Calculated properties

AlRh5Mg2B2 (P4/mbm, No. 127) was studied in r2SCAN, where its r²SCAN adhesion energy per unit area on copper (111) equals 2.70 J/m² and its wetting ratio W_ad/2γ with Cu(111) (r²SCAN) equals 0.86.
Ni3P(101) grown on Nb2O5(001) was studied in r2SCAN+rVV10, where its shortest film–substrate distance equals 1.65 Å and its interfacial dipole shift equals -0.391 eV.
Within r2SCAN+rVV10, I-42d CdSiAs2(110) on F-43m GaAs(110) is found to have a work of separation per unit area of 1.51 J/m², a shortest film–substrate distance of 2.40 Å and an interfacial dipole shift of -0.0870 eV.
the In0.6875Al0.3125As/GaSb heterojunction, (001) orientation, at the in-plane lattice constant of InAs was studied in HSE06 + SOC, where its ΔE_c (GaSb relative to In0.6875Al0.3125As) equals 0.513 eV, its ΔE_v (In0.6875Al0.3125As relative to GaSb) equals -0.652 eV, its calculated E_g(In0.6875Al0.3125As) equals 0.749 eV and its calculated E_g(GaSb) equals 0.610 eV.